{"compound": "ScCo₄Al₈", "space_group": "I4/mmm", "system": "neutral scandium-on-cobalt antisite, 26 atoms per supercell", "method": "LDA", "density of states within about 0.4 eV of the Fermi level [states/eV per atom]": 0.568}
{"compound": "InSn", "space_group": "I4₁/amd", "system": "(110) slab, slab thickness = 5.1 Å", "method": "LDA", "work function [eV]": 4.32}
{"compound": "ScCu₆Si₂", "space_group": "P4/mmm", "system": "neutral silicon-on-copper antisite (12-fold site), 36 atoms per supercell", "method": "r2SCAN", "density of states within about 0.4 eV of the Fermi level [states/eV per atom]": 0.309}
{"compound": "CsTaP₂O₈", "space_group": "C2/m", "system": "chlorine atom occupying an oxygen lattice site (site 2 of 3), sublattice concentration 1/24", "method": "SevenNet-l3i5 (machine-learned potential)", "substitution energy [eV]": 2.47}
{"compound": "InGa₅P₃As₃", "space_group": "Pmm2", "system": "tin atom occupying an arsenic lattice site (site 1 of 2), sublattice concentration 1/6", "method": "HSE06", "substitution energy [eV]": 2.01}
{"compound": "Sc₂In₃AlN₆", "space_group": "Cm", "method": "N12-SX", "calculated widest gap near the Fermi level [eV]": 2.479, "calculated gap between filled and empty levels [eV]": 2.479}
{"compound": "ordered AgSn₀.₅Ge₀.₅Br₃", "space_group": "R3", "system": "iodine atom occupying a bromine lattice site (site 1 of 2), sublattice concentration 1/18", "method": "PBEsol", "calculated widest gap near the Fermi level [eV]": 1.798, "calculated gap between filled and empty levels [eV]": 1.798}
{"compound": "C15 ZrCo₂", "space_group": "Fd3̄m", "method": "r2SCAN", "lattice constant a [Å]": 6.839, "experimental value": "a = 6.94 Å (MgCu2 type)"}
{"compound": "LaAlGe (lanthanum aluminum germanide)", "space_group": "P6̄m2", "system": "neutral lanthanum vacancy, 24 atoms per supercell", "method": "PBEsol", "density of states within about 0.4 eV of the Fermi level [states/eV per atom]": 0.420}
{"compound": "MgLaPd₂Ge₂", "space_group": "P3̄m1", "system": "(101̄0) slab, slab thickness = 7.5 Å", "method": "PBEsol", "surface energy [J/m2]": 1.54}
{"compound": "ordered In₀.₇₅Al₀.₂₅P", "space_group": "I4̄2m", "system": "lead atom occupying an indium lattice site (site 1 of 2), sublattice concentration 1/12", "method": "MACE-MPA-0 (machine-learned potential)", "substitution energy [eV]": 1.38}
{"compound": "Sc3Ru2Al", "space_group": "P4/mmm", "system": "(110) surface, 9.1 Å film", "method": "r2SCAN+SOC", "remark": "doubtful", "density of states within about 0.2 eV of the Fermi level [states/eV per atom]": 0.701}
{"compound": "BaMg₂Zn₂Ge₂", "space_group": "R3̄m", "system": "(112̄0) slab, slab thickness = 8.9 Å", "method": "r2SCAN", "surface energy [J/m2]": 0.60}
{"compound": "SrAu₃Ga₂", "space_group": "P6/mmm", "method": "PBEsol", "volume [Å³/atom]": 20.0}
{"compound": "ordered Cd₀.₂₅Zn₀.₇₅S₀.₇₅Se₀.₂₅", "space_group": "Amm2", "system": "tellurium atom occupying a sulfur lattice site (next to 4 Zn), sublattice concentration 1/12", "method": "vdW-DF3-opt1", "calculated widest gap near the Fermi level [eV]": 0.996, "calculated gap between filled and empty levels [eV]": 0.996}
{"compound": "Ag₂HfCl₆", "system": "neutral silver vacancy in a sheet, pure-element reservoirs, 36-atom supercell", "method": "HSE06", "remark": "doubtful: it includes the strain energy of another functional's geometry", "defect formation energy [eV]": 1.94}
{"compound": "LaAu₄AgGa₂", "space_group": "R3̄m", "system": "(112̄0) slab, slab thickness = 4.4 Å", "method": "HSE06", "calculated band gap [eV]": 0.00}
{"compound": "CrPt₃", "space_group": "P6₃/mmc", "method": "PBEsol", "bulk modulus [GPa]": 264}
{"compound": "Sc₂CdSnO₆", "space_group": "R3", "system": "neutral scandium vacancy (site 1 of 2), 40 atoms per supercell", "method": "LMBJ", "calculated gap between filled and empty levels [eV]": 3.166}
{"compound": "Sc₄As₃Se", "space_group": "Cmmm", "system": "tellurium atom occupying a selenium lattice site, sublattice concentration 1/4", "method": "r2SCAN", "substitution energy [eV]": 1.31}
{"compound": "Hf₂WTiC₄", "space_group": "R3m", "system": "(112̄0) slab, slab thickness = 4.7 Å", "method": "LDA", "remark": "doubtful: it includes the strain energy of another functional's geometry", "surface energy [J/m2]": 3.97}
{"compound": "RbCrI₃", "space_group": "C2/m", "system": "(100) slab, slab thickness = 6.8 Å", "method": "r2SCAN", "remark": "doubtful: the cell's symmetry or starting geometry may have kept it from a lower structure", "work function [eV]": 3.79}
{"compound": "ordered WS₁.₄Se₀.₆", "space_group": "Cm", "method": "PET-OMat-S+D3(BJ) (machine-learned potential)", "shear modulus (Hill average) [GPa]": 37.77, "Young's modulus (Hill average) [GPa]": 93.11, "Poisson's ratio (Hill average)": 0.232}
{"compound": "Mn₂IrCo₂NiGa₂", "space_group": "P4̄m2", "system": "platinum atom occupying a nickel lattice site, sublattice concentration 1/4", "method": "r2SCAN", "substitution energy [eV]": -0.62}